Computed values

monoclinic HfO2 (P21/c), Nb on Hf's site next to interstitial O, charge -2, spin 1/2, about C1 symmetry, nucleus: Hf with 8 O at 2.07 to 2.53 Å, 3.37 Å from the atom with the most spin | DD-PBE0 on HSE06 geometries (remark: hardly checked against measurements for such a metal; the isotropic part lacks core polarization) | isotropic hyperfine coupling constant of ¹⁷⁷Hf: 21.4 MHz | dipolar ¹⁷⁷Hf hyperfine coupling constant T (A∥ = a_iso + 2T): -0.41 MHz